DFT results

Compound & Space group & System & Functional & Remark & Initial-state As 3d binding-energy shift from the perfect crystal (mean over 4 atoms 2.4 Å from the defect's centre) [eV] \\
\hline
zinc-blende GaAs & F-43m & Zn on Ga's site, charge -1 & r2SCAN & such values missed their lab check; one k-point can split like atoms by about 0.3 eV & -0.55 \\